DFT results

Compound  Space group  Functional  Volume per atom [Å3/atom]
Fe5Ni4Si18  I4/mmm, #139  r²SCAN  12.7